DFT results

1. Tl2MgSe2 [R-3m]: rev-vdW-DF2 magnetic moment 0.0 μ_B/atom
2. AlNaSi5 [Cmc21, #36]: r2SCAN+rVV10 magnetic moment 0.0 μ_B/atom
3. MgNiO6Pr2 [P21/c, #14]: PBEsol (remark: 4f moments left out) magnetic moment 0.0 μ_B/atom
4. AlB4Mg [Immm, #71]: r2SCAN magnetic moment 0.0 μ_B/atom
5. X2-Y2SiO5 [C2/c]: r2SCAN magnetic moment 0.0 μ_B/atom
6. Al3As4Ga [Pmn21, #31]: r2SCAN+rVV10 magnetic moment 0.0 μ_B/atom
7. AlCuP4Si2 [I-4, #82]: r2SCAN magnetic moment 0.0 μ_B/atom
8. O6Ta2Zn [P42/nmc, #137]: r2SCANh magnetic moment 0.0 μ_B/atom